DFT results

| compound | space group | case | method | surface energy γ [J/m^2] |
|---|---|---|---|---|
| Ag2 Mg1 S4 Si1 | Pc | (101)-oriented surface | r2SCAN+rVV10 | 0.60 |
| Ac1 As5 | P2_1/m | (110)-oriented surface | r²SCAN | 0.43 |
| Ga1 Ir1 Nb6 | Pm-3 | (201)-oriented surface | r²SCAN | 2.57 |
| Mo1 N2 Zn1 | P6_3mc | (10-15)-oriented surface | r2SCAN+rVV10 | 2.52 |